DFT results

Q: What does DFT-LDA give for tetragonal La2AuCoSb4 in P-4m2, no. 115 (+1.5% biaxial strain in (001), no Poisson relaxation)?
A: The mean distance to the closest neighbouring atom is 2.942 Å, the minimum first-shell coordination distance d_min of Sb is 2.692 Å and the longest Sb bond length in the first coordination shell is 3.379 Å.

Q: What does GGA-PBEsol give for rhombohedral TiGaO3 in R3c, no. 161 (keeping the TiInO3 lattice)?
A: The mean distance to the closest neighbouring atom is 2.001 Å and the mean Ga-site bond distance (CN = 6) is 2.185 Å.

Task: estimate the GGA-PBEsol result for monoclinic ordered TiSi0.625Ge0.375 in Pm, no. 6 (+2% biaxial strain in (001), no Poisson relaxation).
Answer: mean distance to the closest neighbouring atom 2.645 Å, minimum first-shell coordination distance d_min of Si 2.619 Å and longest Si bond length in the first coordination shell 3.124 Å

Task: estimate the GGA-PBEsol result for Pb2CGe in Cm (-3% biaxial strain in the (100) plane, other dimensions held).
Answer: mean distance to the closest neighbouring atom 2.387 Å, minimum first-shell coordination distance d_min of C 2.213 Å and longest C bond length in the first coordination shell 2.305 Å

Task: estimate the GGA-PBE result for hexagonal ordered W0.5Mo0.5Ru3 in P-6m2, no. 187 (uniaxially strained by -2.25% along [1-100], zero transverse strain).
Answer: mean distance to the closest neighbouring atom 2.685 Å, minimum first-shell coordination distance d_min of Ru 2.684 Å and longest Ru bond length in the first coordination shell 2.764 Å

Q: What does GGA-PBEsol give for cubic Au2InScF6 in Fm-3m, no. 225 (keeping the Tl2InScF6 lattice)?
A: The mean distance to the closest neighbouring atom is 2.349 Å and the mean Au-site bond distance (CN = 12) is 3.204 Å.

Q: What does GGA-PBEsol give for monoclinic Cu3PS2Se2 in C2, no. 5 (applied [100]–[010] shear of +2.25%)?
A: The mean distance to the closest neighbouring atom is 2.205 Å, the minimum first-shell coordination distance d_min of Se is 2.274 Å and the longest Se bond length in the first coordination shell is 2.423 Å.

Task: estimate the GGA-PBE result for tetragonal ordered Rb0.6Na0.4Br in I4/mmm, no. 139 (+4.5% biaxial strain in (001), no Poisson relaxation).
Answer: mean distance to the closest neighbouring atom 3.216 Å, minimum first-shell coordination distance d_min of Rb 3.299 Å and longest Rb bond length in the first coordination shell 3.612 Å

Task: estimate the GGA-PBE result for a sheet of NbSe2 (niobium diselenide) (uniaxially strained by +3% along a shortest lattice vector, transverse dimensions unchanged).
Answer: mean distance to the closest neighbouring atom 2.615 Å, thickness between the outermost atoms 3.298 Å, minimum first-shell coordination distance d_min of Se 2.615 Å and longest Se bond length in the first coordination shell 2.627 Å

Q: What does GGA-PBEsol give for trigonal Zr2NbN3 in P-3m1, no. 164 (+2% biaxial strain in (0001), no Poisson relaxation)?
A: The mean distance to the closest neighbouring atom is 2.267 Å, the minimum first-shell coordination distance d_min of Nb is 2.248 Å and the longest Nb bond length in the first coordination shell is 2.248 Å.

Q: What does GGA-PBEsol give for orthorhombic NaLiCr2F8 in Immm, no. 71 (+2.4% biaxial strain in (100), no Poisson relaxation)?
A: The mean distance to the closest neighbouring atom is 1.944 Å, the minimum first-shell coordination distance d_min of Cr is 1.881 Å and the longest Cr bond length in the first coordination shell is 1.959 Å.

Task: estimate the r²SCAN+D3(BJ) result for Ti4SSe7 in P3m1 (on the lattice of Mo4SSe7).
Answer: mean distance to the closest neighbouring atom 2.496 Å and mean Ti-site bond distance (CN = 6) 2.503 Å